DFT results

Compound; Symmetry; Theory; E_vac − EF [eV]
CCr₂Ge(001) surface; Pmmn; r²SCAN; 4.76
O₂PTh₂(101̄4) surface; P3̄m1; GGA-PBEsol; 2.64